DFT results

1. ZnRu2Nb (P4/mmm, tetragonal): PET-MAD-S 1.6 (machine-learned potential) G_H 94.25 GPa, polycrystalline Young's modulus (Hill) 244.9 GPa, single-crystal elastic constant C11 353.3 GPa, single-crystal elastic constant C12 164.8 GPa, single-crystal elastic constant C13 115.0 GPa, single-crystal elastic constant C33 341.2 GPa
2. HgCdSSe (R3m): MACE-MPA-0 (machine-learned potential) G_H 13.09 GPa, polycrystalline Young's modulus (Hill) 35.68 GPa, single-crystal elastic constant C11 65.35 GPa, single-crystal elastic constant C12 33.34 GPa, single-crystal elastic constant C13 29.89 GPa, single-crystal elastic constant C33 72.92 GPa
3. GaAgSeS (Pmm2, orthorhombic), 3 + 3 superlattice: SevenNet-0+D3(BJ) (machine-learned potential) G_H 13.84 GPa, polycrystalline Young's modulus (Hill) 38.54 GPa, ν_VRH 0.392, longitudinal wave velocity of the polycrystalline aggregate 3.853 km s⁻¹, transverse wave speed c_T in a polycrystalline solid 1.622 km s⁻¹, θ_D from elastic constants 192.7 K
4. GaNiAuPt (P4/mmm, tetragonal), 2 + 2 superlattice: SevenNet-l3i5 (machine-learned potential) G_H 31.31 GPa, polycrystalline Young's modulus (Hill) 88.11 GPa, ν_VRH 0.407, longitudinal wave velocity of the polycrystalline aggregate 3.728 km s⁻¹, transverse wave speed c_T in a polycrystalline solid 1.477 km s⁻¹, θ_D from elastic constants 201.8 K
5. zinc selenide: Stillinger-Weber (force field) G_H 26.91 GPa, polycrystalline Young's modulus (Hill) 70.61 GPa, single-crystal elastic constant C11 92.64 GPa, single-crystal elastic constant C12 47.45 GPa, single-crystal elastic constant C44 30.25 GPa, ν_VRH 0.312 [experiment: shear modulus = 29.1 GPa, Young's modulus = 69 GPa, C11 = 81 GPa (cubic, 293 K), C12 = 48.81 GPa (cubic, single crystal, 298 K), C44 = 44.1 GPa (298 K), Poisson's ratio = 0.28 (zinc blende)]
6. bismuth oxide (P-3m1, trigonal): r2SCAN G_H 31.55 GPa, polycrystalline Young's modulus (Hill) 87.49 GPa, single-crystal elastic constant C11 193.2 GPa, single-crystal elastic constant C12 124.1 GPa, single-crystal elastic constant C13 98.72 GPa, single-crystal elastic constant C33 148.7 GPa [experiment: Bi2O3 (β (tetragonal)): Young's modulus = 90 GPa (490 nm film on fused quartz, (021) oriented, nanoindentation)]
7. AlPd2Ca (Pmmn, orthorhombic): MACE-MPA-0 (machine-learned potential) G_H 19.54 GPa, polycrystalline Young's modulus (Hill) 51.10 GPa, max. Γ phonon freq. (computed cell) 291.8 cm-1, ν_VRH 0.308, longitudinal wave velocity of the polycrystalline aggregate 3.523 km s⁻¹, transverse wave speed c_T in a polycrystalline solid 1.857 km s⁻¹
8. FrKAu2Te2 (P-3m1): PET-MAD-S 1.6 (machine-learned potential) G_H 13.64 GPa, polycrystalline Young's modulus (Hill) 35.88 GPa, single-crystal elastic constant C11 68.43 GPa, single-crystal elastic constant C12 38.01 GPa, single-crystal elastic constant C13 15.69 GPa, single-crystal elastic constant C33 38.73 GPa
9. Ir2Ru4Zr3Hf3 (P4/mmm, tetragonal), 1 + 1 superlattice: SevenNet-0 (machine-learned potential) G_H 19.46 GPa, polycrystalline Young's modulus (Hill) 56.48 GPa, single-crystal elastic constant C11 230.2 GPa, single-crystal elastic constant C12 160.6 GPa, single-crystal elastic constant C13 187.0 GPa, single-crystal elastic constant C33 200.5 GPa
10. PdPtSi (P4/nmm), 1 + 1 superlattice: PET-OMat-S (machine-learned potential) G_H 43.98 GPa, polycrystalline Young's modulus (Hill) 121.6 GPa, ν_VRH 0.382, longitudinal wave velocity of the polycrystalline aggregate 4.462 km s⁻¹, transverse wave speed c_T in a polycrystalline solid 1.947 km s⁻¹, θ_D from elastic constants 261.3 K
11. Rh3Pt3Zr4Hf2 (Pmmm, orthorhombic), 1 + 1 superlattice: PET-MAD-S 1.6 (machine-learned potential) G_H 59.32 GPa, polycrystalline Young's modulus (Hill) 159.0 GPa, ν_VRH 0.340, longitudinal wave velocity of the polycrystalline aggregate 4.500 km s⁻¹, transverse wave speed c_T in a polycrystalline solid 2.215 km s⁻¹, θ_D from elastic constants 280.0 K
12. SrGeN (P4/nmm, tetragonal): MACE-MPA-0 (machine-learned potential) G_H 27.75 GPa, polycrystalline Young's modulus (Hill) 71.35 GPa, single-crystal elastic constant C11 88.25 GPa, single-crystal elastic constant C12 29.26 GPa, single-crystal elastic constant C13 30.74 GPa, single-crystal elastic constant C33 157.5 GPa
13. MoCrP2 (P-3m1, trigonal), 1 + 1 superlattice: MACE-MPA-0 (machine-learned potential) G_H 131.2 GPa, polycrystalline Young's modulus (Hill) 322.7 GPa, max. Γ phonon freq. (computed cell) 394.9 cm-1, ν_VRH 0.230, longitudinal wave velocity of the polycrystalline aggregate 7.624 km s⁻¹, transverse wave speed c_T in a polycrystalline solid 4.516 km s⁻¹
14. CuNiO2 (Pmmm), 1 + 1 superlattice: MACE-MPA-0 (machine-learned potential) (remark: doubtful: it relaxed to a cell whose proportions differ from the given one's by over 8%) G_H 40.38 GPa, polycrystalline Young's modulus (Hill) 109.5 GPa, ν_VRH 0.356, longitudinal wave velocity of the polycrystalline aggregate 5.542 km s⁻¹, transverse wave speed c_T in a polycrystalline solid 2.622 km s⁻¹, θ_D from elastic constants 396.1 K
15. RuCoFe4Cr2 (P-4m2, tetragonal), 1 + 1 superlattice: PET-OMat-S (machine-learned potential) G_H 82.75 GPa, polycrystalline Young's modulus (Hill) 189.4 GPa, ν_VRH 0.144, longitudinal wave velocity of the polycrystalline aggregate 4.800 km s⁻¹, transverse wave speed c_T in a polycrystalline solid 3.094 km s⁻¹, θ_D from elastic constants 445.4 K
16. FePd2Ag (P4/mmm): MACE-MPA-0 (machine-learned potential) G_H 43.75 GPa, polycrystalline Young's modulus (Hill) 118.0 GPa, single-crystal elastic constant C11 213.6 GPa, single-crystal elastic constant C12 64.57 GPa, single-crystal elastic constant C13 117.4 GPa, single-crystal elastic constant C33 147.3 GPa